When rhombohedral Rb4Np3HfS8 (R-3m) is calculated with r2SCAN+rVV10, the bandgap calculated with spin–orbit coupling (SOC) is 0.00 eV.